Simulation summary

Within r2SCAN+rVV10, a gain peak (mostly the O-H stretch of hydrogen-bonded OH bonded to Hf and Si) in the infrared difference spectrum (after less before, reacting groups only, field normal to the surface, 20 cm-1 line width) of the step Hf-O-H* + InMe3 → Hf-O-InMe2* + CH4 (earlier: HfCl4 binds at O-H and loses Cl as HCl, then H2O replaces the grafted group's Cl with OH, releasing HCl (three times)) on hydroxylated α-cristobalite SiO2(101) (single silanols, 4.9 OH/nm²) (simulation cell of 1.6 nm²) (remark: not checked against measurements; the product may have lower forms) is found to have an IR intensity gained per cell (single-line equivalent at equal height) of 26 km/mol.